DFT results

Compound; Symmetry; Case; Method; Remark; Isotropic hyperfine coupling constant of ¹⁷⁷Hf [MHz]; Dipolar ¹⁷⁷Hf hyperfine coupling constant T (A∥ = a_iso + 2T) [MHz]
monoclinic HfO2; P21/c; Y on Hf's site next to a vacancy of O, charge 0, spin 1/2, on the O site with 3 Hf at a mean 2.08 Å, about C1 symmetry, nucleus: Hf with 6 O at 2.04 to 2.23 Å, 3.45 Å from the atom with the most spin; DFT-HSE06; "hardly checked against measurements for such a metal; the orbital term is left out, and may be large; the isotropic part lacks core polarization"; 80.9; 10.2